Hf3TiSe4Te4 (P3m1), Bi substituting for Se (site 3 of 4), 1 in 12
functional: r2SCAN+D3(BJ)
unit-cell edge length a: 3.803 Å
unit cell dimension c: 26.13 Å
⟨dNN⟩ (dopant site, 3-fold coordination): 2.919 Å
relative change in mean atomic volume: 0.838 %

Au3Al3SeS5 (Cm)
functional: HSE06
incompressibility: 82 GPa

CaNiGa2 (Cmcm), (001) facet, 13.8 Å thin film
functional: r2SCAN+rVV10
calculated band-gap energy: 0.00 eV

Ta2Mo4C3 (C2/m), neutral C vacancy (next to 2 Mo and 4 Ta), periodic cell with 27 atoms
functional: r2SCAN
DOS within ~0.4 eV of EF: 0.499 states/eV per atom

ordered ZrSe1.5Te0.5, neutral Te vacancy in a sheet, periodic cell with 36 atoms
functional: r2SCAN
calculated largest energy gap near the Fermi level: 0.835 eV
calculated energy gap between occupied and unoccupied states: 0.000 eV

Cu3ZnAl2 (Imma), neutral Zn antisite on the Cu site (14-fold site), periodic cell with 24 atoms
functional: r2SCAN
DOS within ~0.4 eV of EF: 0.192 states/eV per atom

AuGa (P63/mmc), (11-20) facet, 5.8 Å thin film
functional: r2SCAN+SOC
DOS within ~0.2 eV of EF: 0.431 states/eV per atom

LaIr2In2 (I4/mmm), (100) facet, 4.3 Å thin film
functional: HSE06
calculated band-gap energy: 0.00 eV